Computed values

crystal, case, theory, remark, harmonic Gibbs free energy of adsorption at 10 Pa and 200 °C [eV], harmonic Gibbs free energy of adsorption at 10 Pa and 300 °C [eV], harmonic Gibbs free energy of adsorption at 10 Pa and 400 °C [eV]
C₂H₆(ads) on CoAl(110) with Al/Co termination, -, r2SCAN+rVV10//rev-vdW-DF2, the same calculation in rev-vdW-DF2 missed its lab check on binding energies; the slab's lower magnetic state isn't used, 0.69, 0.88, 1.06
adsorbed NHNH on W(110), -, optB88-vdW//rev-vdW-DF2, the same calculation in rev-vdW-DF2 missed its lab check on binding energies, -2.48, -2.22, -1.96
CO2 adsorbed on Sc/Si-terminated ScSi(010) (axes c < a < b), -, RPBE//rev-vdW-DF2, the same calculation in rev-vdW-DF2 missed its lab check on binding energies; the program warned about an electronic state, -0.22, 0.04, 0.28
adsorbed BHCl₂ on Co(0001), -, RPBE//rev-vdW-DF2, the same calculation in rev-vdW-DF2 missed its lab check on binding energies, 0.70, 0.96, 1.21
Al(CH3CH(CH2)CH3)Cl2 adsorbed on Al-terminated RuAl(100), -, rev-vdW-DF2, this method missed its lab check on binding energies, -0.92, -0.63, -0.34
cyclo-CH₂CH₂CH₂CH₂CH₂CH₂CHCH adsorption structure on Ir(211), -, RPBE//rev-vdW-DF2, the same calculation in rev-vdW-DF2 missed its lab check on binding energies, 0.24, 0.52, 0.80
Hhfac adsorbed on Ru(0001), Hhfac: hexafluoroacetylacetone (enol), r2SCAN+rVV10//rev-vdW-DF2, the same calculation in rev-vdW-DF2 missed its lab check on binding energies, -1.37, -1.06, -0.75
adsorbed AlClF₂ on the Al-terminated γ-TiAl(110) surface, -, optB88-vdW//rev-vdW-DF2, the same calculation in rev-vdW-DF2 missed its lab check on binding energies, -0.93, -0.66, -0.40
"Si₃H₈ on δ-Ni₂Si(100), Ni-terminated, in the b < a < c axis setting", -, optB88-vdW//rev-vdW-DF2, the same calculation in rev-vdW-DF2 missed its lab check on binding energies; an adsorbate has partly split, -1.80, -1.49, -1.19
CH3Cl adsorbed on Si-terminated TaSi2(10-12), -, rev-vdW-DF2, this method missed its lab check on binding energies, 0.77, 0.99, 1.21
CH₃NH₂ adsorbate on Si-terminated RhSi(011) with the MnP structure (lattice axes b < a < c), -, rev-vdW-DF2, this method missed its lab check on binding energies, -0.18, 0.07, 0.31
AlH₃(N(CH₃)₃) surface species on Al/Sc-terminated Al₃Sc(111), -, rev-vdW-DF2, "this method missed its lab check on binding energies; some starts fell apart, so it may be short-lived", -0.20, 0.06, 0.31